Simulation summary

## (-111) surface of monoclinic HfO2, bare at first, then loaded with 5.3 HF per nm², surface area of 1.31 nm² per cell
RPBE//r²SCAN+rVV10 results
remark: a rebuilt layer, which a real surface needn't reach
vacuum level shift relative to the unmodified surface, referenced to the electrostatic potential deep in the slab: 0.09 eV

## AlN(0001) with a 3:4 F:top-layer Al ratio, after substitution of 6.0 N nm⁻² by 3 F apiece, surface area of 1.00 nm² per cell
HSE06//r²SCAN+rVV10 results
remark: a rebuilt layer, which a real surface needn't reach; the polar slab has an unscreened field
vacuum level shift relative to the unmodified surface, referenced to the electrostatic potential deep in the slab: 0.06 eV

## Ge(100)-(2×1), with one H on each dimer atom, after adsorbing 1.6 HF per nm², 1.28 nm² cell
rev-vdW-DF2//r²SCAN+rVV10 results
remark: a rebuilt layer, which a real surface needn't reach; r2SCAN+rVV10 missed its lab check on level shifts
vacuum level shift relative to the unmodified surface, referenced to the electrostatic potential deep in the slab: 0.34 eV

## initially bare rutile GeO2(110), after replacing 2.8 O per nm² by S, surface area of 1.07 nm² per cell
HSE06//r²SCAN+rVV10 results
remark: sensitive to the slab's thickness
vacuum level shift relative to the unmodified surface, referenced to the electrostatic potential deep in the slab: -0.06 eV

## hydroxylated α-Al2O3(1-102), with 4.1 terminal OH and 4.1 bridging OH per nm², after adsorbing 4.9 HF per nm², surface area of 1.22 nm² per cell
HSE06//r²SCAN+rVV10 results
remark: the starting surface has a lower form
vacuum level shift relative to the unmodified surface, referenced to the electrostatic potential deep in the slab: 0.72 eV

## hydroxylated MgO(111) (13.1 bridging OH/nm²) after OH → F exchange at 13.1 sites per nm², surface area of 0.92 nm² per cell
HSE06//r²SCAN+rVV10 results
vacuum level shift relative to the unmodified surface, referenced to the electrostatic potential deep in the slab: 4.40 eV

## 4H-SiC(000-1), with one H on each top C atom, after adsorbing 1.0 HCl per nm², 0.98 nm² cell
HSE06//r²SCAN+rVV10 results
remark: a rebuilt layer, which a real surface needn't reach; on the hexagonally stacked one of this polytype's two terraces; r2SCAN+rVV10 missed its lab check on level shifts
vacuum level shift relative to the unmodified surface, referenced to the electrostatic potential deep in the slab: 0.75 eV

## reconstructed fluorinated h-La2O3(0001) with F, after substitution of 3.3 O nm⁻² by 2 F apiece, surface area of 1.20 nm² per cell
rev-vdW-DF2//r²SCAN+rVV10 results
remark: a rebuilt layer, which a real surface needn't reach; the slab may be too thin
vacuum level shift relative to the unmodified surface, referenced to the electrostatic potential deep in the slab: 0.37 eV

## amorphous Si2N2O with 1.7 NH2, 3.4 OH and 3.4 NH per nm², after adsorbing 3.4 HCl per nm², 1.18 nm² cell
rev-vdW-DF2//r²SCAN+rVV10 results
remark: a rebuilt layer, which a real surface needn't reach; one patch of a glass that a learned potential made; the starting surface has a lower form
vacuum level shift relative to the unmodified surface, referenced to the electrostatic potential deep in the slab: 0.80 eV

## diamond(111), with one H on each top C atom, after adsorbing 2.3 O per nm², surface area of 0.88 nm² per cell
rev-vdW-DF2//r²SCAN+rVV10 results
remark: r2SCAN+rVV10 missed its lab check on level shifts
vacuum level shift relative to the unmodified surface, referenced to the electrostatic potential deep in the slab: 0.26 eV

## initially bare tetragonal SrTiO3(001), SrO-ended, after replacing 7.4 O per nm² by S, surface area of 1.21 nm² per cell
rev-vdW-DF2//r²SCAN+rVV10 results
remark: a rebuilt layer, which a real surface needn't reach
vacuum level shift relative to the unmodified surface, referenced to the electrostatic potential deep in the slab: 2.70 eV

## reconstructed, initially bare β-Si3N4(0001) surface with 2.7 HF/nm² adsorbed, surface area of 1.50 nm² per cell
HSE06//r²SCAN+rVV10 results
remark: a rebuilt layer, which a real surface needn't reach
vacuum level shift relative to the unmodified surface, referenced to the electrostatic potential deep in the slab: -0.42 eV